Within r²SCAN, aluminum at the Σ7 (0001) twist grain boundary in hexagonal close-packed ruthenium (site of lowest segregation energy, one solute atom per 1.33 nm²) is found to have a distance from the Al solute to the nearest Ru atom of 2.57 Å, a Bader charge on the Al solute atom of 1.95 e and a V_Vor(Al solute) of 14.3 Å3.
Al at the Ru/TiN coincidence phase boundary, (0001) plane of Ru against the Ti-terminated (111) plane of TiN (minimum-energy site, areal solute density 1/1.01 nm⁻², commensurate 16:13 surface cells, θ = 13.9°, ε(TiN) = 0.3%, 0.3%) was studied in r²SCAN (remark: an idealized interface, with no sites tried inside the TiN), where its distance from the Al solute to the nearest Ru atom equals 2.61 Å, its distance from the Al solute to the nearest Ti atom equals 2.79 Å, its Bader charge on the Al solute atom equals 1.38 e, its Hirshfeld-projected local moment on the Al impurity atom equals 0.00 μB and its V_Vor(Al solute) equals 14.7 Å3.